Computed values

At the N12 level, Sn substituting for In in Mg3HfIn4 (C2/m) (1 in 16) (remark: doubtful: it includes the strain energy of another functional's geometry) shows a ΔE$_{sub}$ of -0.19 eV. According to r2SCAN+D3(BJ)-ATM, a substitutional vanadium impurity at the Hf site in ScHfZr$_6$ (Amm2) (1 in 4) has a ΔE$_{sub}$ of 1.14 eV. According to PET-OMat-S (machine-learned potential), Si substituting for Ge in ScNi9Ge2 (P4/mmm) (1 in 8) has a ΔE$_{sub}$ of -0.62 eV. According to HSE06, In substituting for Mn (12-fold site) in antiperovskite Mn4N (Pm-3m) (1 in 32) has a ΔE$_{sub}$ of -0.97 eV. At the HSE06 level, a substitutional Ga impurity at the Zn site (Ga$_{\mathrm{Zn}}$) in Y$_3$ZnN (Pnma) (1 in 8) shows a ΔE$_{sub}$ of -0.69 eV. At the r²SCAN level, a substitutional Cd impurity at the Al site (Cd$_{\mathrm{Al}}$) (6-fold site) in Ba$_3$Mg$_2$Al$_7$ (R$\bar{3}$m) (1 in 28) shows a ΔE$_{sub}$ of 0.01 eV. At the PBEsol level, a substitutional O impurity at the N site (O$_{\mathrm{N}}$) (site 5 of 7) in Hf$_3$Zr$_3$NbN$_7$ (Cm) (1 in 21) shows a ΔE$_{sub}$ of -0.97 eV. At the r2SCAN+SOC level, S substituting for Te in Y6ZnTe2 (P-62m) (1 in 6) (remark: doubtful: it includes the strain energy of another functional's geometry) shows a ΔE$_{sub}$ of -0.02 eV. At the rVV10 level, a substitutional In impurity at the Ta site (In$_{\mathrm{Ta}}$) (site 1 of 2) in 6R-TaS$_2$ (R3m) (1 in 8) shows a ΔE$_{sub}$ of 2.74 eV. At the HSE06 level, a substitutional Pt impurity at the Si site (Pt$_{\mathrm{Si}}$) in Cu$_2$CdSiS$_4$ (Pmn2$_1$) (1 in 4) shows a ΔE$_{sub}$ of 3.58 eV. According to PBEsol, F substituting for O (site 3 of 4) in Y5Ge2O12 (C2/m) (1 in 24) has a ΔE$_{sub}$ of -3.23 eV. At the rVV10 level, a substitutional Ir impurity at the Fe site (Ir$_{\mathrm{Fe}}$) in LiLa$_2$FeO$_6$ (R$\bar{3}$) (1 in 4) (remark: not the ground state; doubtful: it includes the strain energy of another functional's geometry) shows a ΔE$_{sub}$ of 1.89 eV.